1. wurtzite gallium nitride, In–F defect pair (In_Ga–F_i), charge 0, spin 1/2, about C1 symmetry, nucleus: In with 4 N at 2.12 to 2.14 Å, part of the defect, 3.44 Å from the atom with the most spin: r2SCAN on HSE06 geometries (remark: this charge is never the stable one; the sign means little, as η is near 1) quadrupolar coupling constant CQ of ¹¹⁵In 83.7 MHz
2. bixbyite indium(III) oxide in Ia-3, Mg–Si defect pair (Mg_In–Si_In), charge +1, spin 1/2, on the In site with 6 O at a mean 2.18 Å and the In site with 6 O at a mean 2.19 Å, about C1 symmetry, nucleus: In with 6 O at 2.13 to 2.34 Å, 2.13 Å from the atom with the most spin: DD-PBE0 on HSE06 geometries (remark: a lower, rearranged state exists) quadrupolar coupling constant CQ of ¹¹⁵In 74.1 MHz, N↑ − N↓ in the atom's Voronoi cell -0.009 electrons